Computed values

a-HfO$_{2}$ substrate with 6.7 OH per nm² after the Ru(PhEt)(Et-chd) precursor has reacted with a surface O-H group to give bound O-Ru(PhEt)(Et-chd·H), reaction Ru(PhEt)(Et-chd·H)* + H2 → RuH(PhEt)(Et-chd·H)* + H* (with that H on an atom that held the fragment), 1.19 nm² cell, gas at 10 Pa; transition-state theory on ωB97M-V//r2SCAN+rVV10 (remark: not checked against measurements; a lower path may exist; one patch of a glass that a learned potential made; the precursor's own reaction is doubtful; the product can fall back, so it assumes a further step that takes 1 s; with estimated vibrations); log10 of the net turnover frequency in s⁻¹ at 150 °C, neglecting competing reactions -25.3; log10 of the net turnover frequency in s⁻¹ at 250 °C, neglecting competing reactions -22.5; log10 of the net turnover frequency in s⁻¹ at 350 °C, neglecting competing reactions -20.6; log10 of the net turnover frequency in s⁻¹ at 450 °C, neglecting competing reactions -19.2
bare TiN(100), reaction Ru(PhEt)(Et-chd) → Ru(PhEt)* + Et-chd* (Ru(PhEt)(Et-chd) = (1-ethyl-1,4-cyclohexadiene)(ethylbenzene)ruthenium) at a full inhibitor layer of trimethoxy(propyl)silane (bound by Si(nPr)(OMe)3 → SiC5H13O2* + CH3O*; 1.7 per nm²), less one molecule per cell,, 1.78 nm² cell, gas at 10 Pa; transition-state theory on rev-vdW-DF2//r2SCAN+rVV10 (remark: not checked against measurements; a by-product's leaving isn't counted; from a constrained structure, not a true saddle; the top may be a constrained point on the way into the layer; with estimated vibrations); log10 of the net turnover frequency in s⁻¹ at 150 °C, neglecting competing reactions -5.0; log10 of the net turnover frequency in s⁻¹ at 250 °C, neglecting competing reactions -4.3; log10 of the net turnover frequency in s⁻¹ at 350 °C, neglecting competing reactions -3.8
bare Ru(0001) surface, reaction C4H9S* → C4H9* + S* at a full inhibitor layer of butanethiol (bound by BuSH → C4H9S* + ½ H2; 5.7 per nm²), 1.57 nm² cell; transition-state theory on optB88-vdW//r2SCAN+rVV10 (remark: r2SCAN+rVV10 missed its lab check on layers' densities and losses; the loss may only thin the layer; the product can fall back, so it assumes a further step that takes 1 s; the products may lie far above their lowest places; with estimated vibrations); log10 of the net turnover frequency in s⁻¹ at 150 °C, neglecting competing reactions -2.2; log10 of the net turnover frequency in s⁻¹ at 250 °C, neglecting competing reactions -1.9; log10 of the net turnover frequency in s⁻¹ at 350 °C, neglecting competing reactions -1.6
α-cristobalite SiO2(101) with 4.9 NH2 per nm², reaction Mo(CO)6 → MoC6O6(NH2)* (in which the surface's Si-N bond parts, with what it took from the surface in brackets), 1.63 nm² cell, gas at 10 Pa; transition-state theory on HSE06-D3(BJ)//r2SCAN+rVV10 (remark: r2SCAN+rVV10 missed its lab check on sticking probabilities; the product can fall back, so it assumes a further step that takes 1 s; the slab has a lower form; the surface is metastable, as it has a lower form; with estimated vibrations); log10 of the net turnover frequency in s⁻¹ at 150 °C, neglecting competing reactions -12.0; log10 of the net turnover frequency in s⁻¹ at 250 °C, neglecting competing reactions -9.7; log10 of the net turnover frequency in s⁻¹ at 350 °C, neglecting competing reactions -9.1; log10 of the net turnover frequency in s⁻¹ at 450 °C, neglecting competing reactions -9.6
bare W(110) surface, reaction [C3H2N2]H* + HfCl4 → [C3H2N2]HfCl3* + HCl at a full inhibitor layer of imidazole (bound by imidazole → C3H3N2* + ½ H2; 6.1 per nm²), 1.48 nm² cell, gas at 10 Pa; transition-state theory on optB88-vdW//r2SCAN+rVV10 (remark: not checked against measurements; with estimated vibrations); log10 of the net turnover frequency in s⁻¹ at 150 °C, neglecting competing reactions -15.6; log10 of the net turnover frequency in s⁻¹ at 250 °C, neglecting competing reactions -12.9; log10 of the net turnover frequency in s⁻¹ at 350 °C, neglecting competing reactions -11.0
bare Cu(111) surface, reaction HfCl4 → HfCl3* + Cl* at a full inhibitor layer of 1-hexene (bound by BuCHCH2 → C6H11* + ½ H2; 2.7 per nm²), 1.48 nm² cell, gas at 10 Pa; transition-state theory on rev-vdW-DF2//r2SCAN+rVV10 (remark: not checked against measurements; the inhibitors move aside, over an unknown barrier; the product can fall back, so it assumes a further step that takes 1 s; the top may be a constrained point on the way into the layer; with estimated vibrations); log10 of the net turnover frequency in s⁻¹ at 150 °C, neglecting competing reactions -5.7; log10 of the net turnover frequency in s⁻¹ at 250 °C, neglecting competing reactions -6.9; log10 of the net turnover frequency in s⁻¹ at 350 °C, neglecting competing reactions -7.7
bare Mo(110) surface, reaction [C3H4F3S]* + MoO2Cl2 → Cl* + [C3H4F3S]MoO2Cl at a full inhibitor layer of CF3C2H4SH (bound by CF3C2H4SH → C3H4SF3* + ½ H2; 5.9 per nm²), 1.54 nm² cell, gas at 10 Pa; transition-state theory on optB88-vdW//r2SCAN+rVV10 (remark: not checked against measurements; from a constrained structure, not a true saddle; its electronic state is in doubt; the top may be a constrained point on the way into the layer; with estimated vibrations); log10 of the net turnover frequency in s⁻¹ at 250 °C, neglecting competing reactions -33.3; log10 of the net turnover frequency in s⁻¹ at 400 °C, neglecting competing reactions -26.1; log10 of the net turnover frequency in s⁻¹ at 550 °C, neglecting competing reactions -21.4